## tetragonal SrHfBi2Sb4 (P4/mmm, no. 123)
DFT-PBEsol results
remark: doubtful: the cell and its end members may not have kept one structure
energy of mixing from SrHfBi6 and SrHfSb6 in the P4/mmm structure: -19.27 meV/atom